First-principles data

compound  space group  case  method  remark  result
La2NiRuO6  P21/c  (010) surface, 5.6 Å film  r2SCAN  -  VBM depth below vacuum 4.49 eV
ZrNiSi  P4/nmm  Pt substituting for Ni, 1 in 8  r2SCAN  -  lattice parameter a 3.778 Å; unit cell dimension c 6.437 Å; avg. dopant–NN distance (12 neighbors) 2.674 Å; volume change per atom 1.502 %
Zn3S2Se  P3m1  Cl_Se, 1 in 4  LDA  doubtful: it includes the strain energy of another functional's geometry  substitution energy 1.16 eV
CaCu2O3  Pmmn  Si_O (3-fold site), 1 in 24  r2SCAN  -  avg. dopant–NN distance (3 neighbors) 1.649 Å; volume change per atom 5.633 %
VPt2Pd  P4/mmm  N_i⁰, 32-atom cell, from the pure elements  vdW-DF2  doubtful: it includes the strain energy of another functional's geometry  E_form 2.87 eV
YZr3Al8  R3m  Vac_Al⁰ (site 4 of 4), 36-atom cell  HSE06  -  N(E) within ~0.4 eV of EF 0.396 states/eV per atom
TiRh  -  slab cut parallel to the (001) plane, about 8 Å thick  r2SCAN  -  work function Φ 4.44 eV
Ba2ScPbO6  Fm-3m  H_i⁰, 40-atom cell  r2SCAN  doubtful: the average over energy may be far from the value at the Fermi level itself, and can even change the other way  N(E) within ~0.4 eV of EF 0.716 states/eV per atom
Ge2N2O  Cm  Ta substituting for Ge, 1 in 12  r2SCAN  -  net spin magnetic moment per cell 1 μ_B
(110)-oriented Nb2MoCo surface  P4/mmm  6.7 Å film  PBEsol+DMFT  -  theoretical energy gap 0.00 eV
LaAgZn2  Fm-3m  neutral La vacancy, 32-atom cell, from the pure elements  PET-OMat-S (machine-learned potential)  -  E_form 0.85 eV
ordered AgBr0.5Cl1.5  Pm  2D sheet, 1 layer  HSE06+D3(BJ)  doubtful: it includes the strain energy of another functional's geometry  E_form -0.22 eV atom⁻¹